r2SCAN ΔSCF predicts that an O atom (bonded to 3 Hf at 1.98 to 2.17 Å; 3.7 Å from the defect's centre; 4.4 Å into the monoclinic HfO2(010) from the electrode's outer plane) at C on O's site (1.3 Å outside the electrode's outer plane) in a stack of m-HfO2(010) clad between Pt(111) electrode layers (remark: atoms' shifts narrowly missed their lab check; one small model of the interface; atoms move off their sites) has an O 1s core-level shift relative to the same atom in the defect-free structure of 0.30 eV.

HSE06 ΔSCF on r2SCAN geometries gives an O atom (of a hydroxyl; neighbours Zn at 1.90 Å (which has 4 O), Zn at 2.21 Å (5 O), In at 2.30 Å (6 O); H at 0.997 Å; 1.0 Å from the defect) at interstitial H (charge -1; as a hydroxyl; nearest metals Zn at 2.3 Å, Zn at 2.4 Å, Ga at 2.6 Å, Zn at 2.6 Å and In at 3.0 Å) in amorphous In-Ga-Zn oxide (In:Ga:Zn = 1:3:6) (remark: a learned potential made the glass; metals trap two of the electrons, and in HSE06 such forms are almost never as stable as charge +1; includes a lasting rearrangement of the glass; without the cell's charged background, about 0.2 eV higher per unit of positive charge) an O 1s binding energy relative to the average for oxygen in the defect-free film of 0.13 eV.

HSE06 ΔSCF on r2SCAN geometries gives the (Zn_In–Mo_In) defect complex in cubic In2O3 (charge +2, on the In site with 6 O at 2.13 to 2.23 Å, atom: O with 1 Mo at 1.81 Å and 2 In at 2.38 Å, 1.8 Å from the defect) (remark: such values missed their lab check) an O 1s binding energy shift with respect to the pristine bulk of 1.65 eV.

PBEsol ΔSCF on r2SCAN geometries gives an O atom (bonded to 2 W at 2.02 to 2.12 Å, 1 Zr at 2.17 Å and 1 La at 2.49 Å; bonded to the added La; 1.4 Å outside the electrode's outer plane that the polarization points towards) at La on Zr's site (2.7 Å into the orthorhombic Hf0.5Zr0.5O2 from the electrode's outer plane that the polarization points towards) in a stack of orthorhombic Hf0.5Zr0.5O2 film between (001)-oriented tungsten electrodes, with 6.0 extra oxygen atoms per square nanometer (remark: atoms' shifts narrowly missed their lab check; one small model of the interface; the stack has a lower, rebuilt form; includes a wider rearrangement of the stack) an O 1s core-level shift relative to the same atom in the defect-free structure of -0.44 eV, an O 1s chemical shift due to initial-state effects, relative to the same atom in the defect-free system of -0.36 eV and a final-state component of the O 1s CLS vs. the same atom in the defect-free cell of -0.08 eV.

LAK ΔSCF on r2SCAN geometries predicts that an O atom (bonded to 2 Si at 1.68 to 1.71 Å and 1 Ti at 2.54 Å; 2.3 Å from the defect's centre; 2.3 Å into the amorphous SiO2 from the electrode's outer plane) at an O vacancy (2.0 Å into the amorphous SiO2 from the electrode's outer plane) in a stack of TiN(001)/a-SiO2/TiN(001) MIM structure with 1.7 added oxygen atoms per nm² (remark: atoms' shifts narrowly missed their lab check; one small model of the interface; the shift's zero is unsure by a few tenths of an eV) has a ΔBE(O 1s) vs. the defect-free a-SiO2 average at 3–5.5 Å from the metal of -0.20 eV.

HSE06 ΔSCF on r2SCAN geometries gives an O atom (of a hydroxyl; neighbours Ga at 1.86 Å (which has 5 O), Ga at 2.02 Å (5 O); H at 1.054 Å; 1.05 Å from the defect) at an O vacancy with two H 2.1 and 4.1 Å away (charge +2; as one H on metal and a hydroxyl; the missing O was bonded to 1 In and 2 Ga; the metals nearest to the vacant site are Ga at 2.4 Å, In at 2.5 Å, Ga at 2.6 Å, In at 3.2 Å and In at 3.3 Å) in a-InGaZnO (In:Ga:Zn = 3:2:1) (remark: a learned potential made the glass; without the cell's charged background, about 0.2 eV higher per unit of positive charge) an O 1s binding energy relative to the average for oxygen in the defect-free film of 1.00 eV.

PBEsol ΔSCF on r2SCAN+rVV10 geometries gives an O atom (bonded to H and C, and to Hf of the surface; donating an H bond to O) of intact adsorbed iPrOH on bare, unpassivated (001) surface of the monoclinic polymorph of HfO2 (coverage 0.95 × 10¹⁴ cm⁻²) (remark: not checked against measurements; the surface is metastable, as it has a lower form; at best metastable, as a reacted form is lower; a bond of the surface opens) a ΔEB(O 1s) relative to O bonded to H and C in the free 2-propanol molecule of 0.30 eV.

r2SCAN ΔSCF on r2SCAN+rVV10 geometries predicts that an O atom (in Cl2MoO2; bonded to Mo; accepting an H bond from O) of reacted MoO2Cl2 (split into Cl2MoO (on O) and O (on Si)) on OH–Si(111) with 100% coverage of the atop sites (coverage 0.87 × 10¹⁴ cm⁻²) (remark: not checked against measurements; an idealized termination; other products may be lower; less sure, as electrons probably drifted into a level that the hole pulls down) has an O 1s XPS chemical shift referenced to the O atom bonded to Mo in the free MoO2Cl2 molecule of -3.17 eV and a final-state contribution to the O 1s core-level shift relative to O bonded to Mo in gas-phase MoO2Cl2 of -1.65 eV.

r2SCAN ΔSCF on HSE06 geometries gives an O atom (bonded to 3 Si at 1.82 to 1.84 Å; 0.3 Å from the defect's centre; 2.5 Å into the 4H-SiC from the interface) at a C vacancy (charge +1; spin moment 1 μB; 2.2 Å into the 4H-SiC from the interface) in a stack of SiO2 on 4H-SiC(11-20) (remark: atoms' shifts narrowly missed their lab check; one small model of the interface; the mean of any spin-split line; atoms move off their sites; includes this model's interface dipole) an O 1s core-electron binding energy shift (ΔCEBE), zeroed at the interior average of the amorphous SiO2 film without the defect of 1.27 eV.

HSE06 ΔSCF on r2SCAN+rVV10 geometries predicts that an O atom (in HO2; bonded to O, and to Ti of the surface; accepting an H bond from O) of the adsorbed product of the step OH* + H2O2 → OOH* + H2O on hydroxylated anatase TiO2(001), with 4.7 terminal OH per nm² (coverage 0.78 per nm²) (remark: not checked against measurements; the real surface's full reconstruction is left out; the product may have lower forms; less sure, as electrons probably drifted into a level that the hole pulls down) has an O 1s core-level shift with respect to O bound to H and another O in gaseous H2O2 of -2.81 eV.

LAK ΔSCF on r2SCAN geometries gives an O atom (neighbours Ga at 1.84 Å (which has 4 O), Ga at 1.85 Å (4 O), Ga at 2.13 Å (5 O)) in amorphous Ga2O3 (defect-free, quenched sample 7) (remark: not checked against measurements; a learned potential made the glass) an O 1s binding energy relative to the average for oxygen in the defect-free film of -0.08 eV.

HSE06 ΔSCF gives an O atom (bonded to 3 Al at 1.73 to 2.15 Å; 4.5 Å from the defect's centre; 3.4 Å into the amorphous Al2O3 from the interface) at an O vacancy (charge 0; 2.6 Å into the amorphous Al2O3 from the interface) in a stack of a-Al2O3 on (-201)-oriented β-Ga2O3 (remark: atoms' shifts narrowly missed their lab check; one small model of the interface; the glass has partly ordered) an O 1s core-level shift relative to the same atom in the defect-free structure of -0.05 eV.

HSE06 ΔSCF on r2SCAN geometries gives an O atom (neighbours Zn at 2.02 Å (which has 4 O), In at 2.04 Å (4 O), Zn at 2.13 Å (4 O), In at 2.23 Å (6 O); 2.51 Å from the defect) at an O vacancy (charge +2; the missing O was bonded to 2 In and 2 Zn; nearest metals In at 2.1 Å, Zn at 2.2 Å, In at 2.6 Å, Zn at 2.8 Å and In at 3.4 Å) in amorphous In-Ga-Zn oxide (In:Ga:Zn = 5:1:3) (remark: not checked against measurements; a learned potential made the glass; without the cell's charged background, about 0.2 eV higher per unit of positive charge) an O 1s binding energy relative to the average for oxygen in the defect-free film of 0.72 eV.

PBEsol ΔSCF on r2SCAN geometries gives the (Zr_Sc–Zr_Sc) defect complex in cubic O3Sc2 (#206) (charge -2, on the Sc site with 6 O at 2.08 to 2.16 Å, atom: O with 2 Sc at 2.01 to 2.15 Å and 2 Zr at 2.04 to 2.14 Å, 2.0 Å from the defect) (remark: such values missed their lab check) an O 1s binding energy shift with respect to the pristine bulk of -0.03 eV.

HSE06 ΔSCF on r2SCAN+rVV10 geometries predicts that an O atom (bonded to C and Si; one of 3 alike) of intact adsorbed Si(OEt)4 on amorphous Al2O3 with 7.2 OH per nm² (coverage 0.45 per nm²) (remark: not checked against measurements; one small patch, and a learned potential made the glass; the surface is metastable, as it has a lower form) has an O 1s binding energy shift vs. O bound to C and Si in gaseous Si(OEt)4 of 0.45 eV.

r2SCAN ΔSCF gives an O atom (neighbours Zn at 1.92 Å (which has 4 O), Ga at 2.07 Å (5 O), Zn at 2.24 Å (5 O), In at 2.30 Å (5 O), In at 2.34 Å (5 O); 2.88 Å from the defect) at an O vacancy (charge +2; the missing O was bonded to 3 In and 1 Zn; nearest metals In at 2.3 Å, In at 2.3 Å, In at 2.4 Å, Zn at 2.8 Å and Zn at 3.3 Å) in a-InGaZnO (In:Ga:Zn = 2:1:3) (remark: not checked against measurements; a learned potential made the glass; without the cell's charged background, about 0.2 eV higher per unit of positive charge) an O 1s binding energy relative to the average for oxygen in the defect-free film of 0.19 eV.